Simulation summary

- Ag2TaNbO6 (R-3), neutral Nb-on-Ta antisite, 40-atom cell, from the pure elements: PET-OMat-S (machine-learned potential) formation energy 1.18 eV
- Sn4SSe2Te (Pm): rev-vdW-DF2 computed E$_{gap}$ 0.47 eV
- Al1 N4 Sc1 Y2 (R$\bar{3}$m, rhombohedral), neutral scandium vacancy, 32 atoms per supercell, pure elements as reference: DFT-LDA formation energy 10.46 eV
- Pt1 Se4 Ta1 (P$\bar{3}$m1, trigonal): rev-vdW-DF2 density of electronic states g(E) within roughly 0.4 eV on either side of the Fermi level 0.344 states/eV per atom